Computed values

Crystal; Space group; Theory; Volume per atom [Å3/atom]
LiBaCl3; Pm-3m; SevenNet-0+D3(BJ) (machine-learned potential); 23